Simulation summary

MgCu2GeTe4 [I-4] | PET-MAD-S 1.6 (machine-learned potential) | lowest optical-branch frequency at the BZ center (negative for an imaginary mode) 53.76 cm^-1
WTaS4, 2D sheet, +3.6% biaxial strain in its plane | r2SCAN meta-GGA | E_vac − E_F 6.08 eV
Cd4SSeTe2 [Pm] | PET-OMat-S (machine-learned potential) | G_H 13.68 GPa | Hill-averaged Young's modulus 36.84 GPa
beta-Ge3N4 [P6_3/m], started as P63/m | DFT (PBEsol) | calculated E_gap 1.69 eV
Ge2SbAlTe5 [P3m1], P3m1 order with 40% unlike pairs | rev-vdW-DF2 | a-axis length 4.164 angstrom | c 17.25 angstrom | theoretical density 5.977 g/cm³ | average nearest-neighbour interatomic distance 2.892 angstrom
Sc2YLaO6 [R3] | DFT (PBE) (remark: doubtful: it includes the strain energy of another functional's geometry) | ΔH_f -3.37 eV atom⁻¹
MoPtS2Te2 [P3m1] | HSE06 hybrid DFT | calculated E_gap 0.00 eV
Mo2CoPtSi2 [R-3m] | DFT-LDA | volume per atom 15.5 Å3/atom